monoclinic gadolinium molybdate (space group C2/c) by r²SCAN+U => lowest optical vibration 48 cm⁻¹
orthorhombic Ga3 Li1 Mg3(113) surface (space group Cmcm) by r²SCAN => surface energy 0.69 J/m2
orthorhombic B1 Li1 S3 (space group Pnma) by r²SCAN+rVV10 => density 2.40 g/cm³, energy above competing phases 30 meV/atom, cohesive energy 4.16 eV/atom
Al2SeS (space group P3m1) by HSE => computed band gap 0.98 eV
orthorhombic Au1 Y1 (space group Cmcm) by r²SCAN => plasma energy in r2SCAN 3.82 eV, resistivity at 300 K of a square wire 8 nm wide in r2SCAN 34.1 μΩ cm, phonon-limited resistivity at 77 K by Ziman's formula in r2SCAN 5.88 μΩ cm, Drude lifetime of the electrons at 300 K in r2SCAN 11.3 fs, rise of the phonon-limited resistivity with temperature at 300 K in r2SCAN 0.347 % per K, ratio of the highest to the lowest resistivity by direction in r2SCAN 1.58
rhombohedral C5 Hf4 Sc1 (space group R-3m) by r²SCAN => density 10.84 g/cm³, energy above competing phases 44 meV/atom, cohesive energy 7.70 eV/atom, states at Fermi level 0.27 per eV per atom
tetragonal As4 Be1 Hg1 Si2 (space group I-4) by r²SCAN => lattice thermal conductivity along a at 300 K by the Boltzmann equation in r2SCAN 9.78 W/(m K), lattice thermal conductivity along b at 300 K by the Boltzmann equation in r2SCAN 9.78 W/(m K), lattice thermal conductivity along c at 300 K by the Boltzmann equation in r2SCAN 7.67 W/(m K), free path beyond which half of the heat is carried at 300 K by the Boltzmann equation in r2SCAN 203.7 nm, mean lattice thermal conductivity with one isotope of each element at 300 K by the Boltzmann equation in r2SCAN 9.13 W/(m K), share of the heat-carrying phonons' scattering that is by four-phonon collisions at 300 K by the Boltzmann equation in r2SCAN 12.5 %
tetragonal ordered Mg0.5Hg0.5SnP2 (space group I-4) by an optimally tuned hybrid with spin-orbit coupling => computed band gap 1.30 eV
cubic In2 O7 V2 (space group Fd-3m) by r²SCAN+U+rVV10 => bulk modulus 221 GPa
tetragonal Fe1 In3 (space group P4_2/mnm) by HSE => computed band gap 0.00 eV
monoclinic monocalcium aluminate (space group P2_1/m) by r²SCANh (remark: without LO-TO splitting) => top optical phonon 765 cm-1
cubic Ge1 P4 Sr4 (space group P-43n), temperature: 300, mass of: P, mass: 74.9 by Boltzmann equation in r²SCAN+rVV10, with P's mass set to 74.9 => share of the lattice thermal conductivity that is tunnelling between modes at 300 K by the Boltzmann equation in r2SCAN, with one element's mass changed 20.08 %, share of the heat-carrying phonons' scattering that is by four-phonon collisions at 300 K by the Boltzmann equation in r2SCAN, with one element's mass changed 2.6 %, free path beyond which half of the heat is carried at 300 K by the Boltzmann equation in r2SCAN, with one element's mass changed 66.5 nm, lattice thermal conductivity along a at 300 K by the Boltzmann equation in r2SCAN, with one element's mass changed 2.04 W/(m K), lattice thermal conductivity along b at 300 K by the Boltzmann equation in r2SCAN, with one element's mass changed 2.04 W/(m K), lattice thermal conductivity along c at 300 K by the Boltzmann equation in r2SCAN, with one element's mass changed 2.04 W/(m K)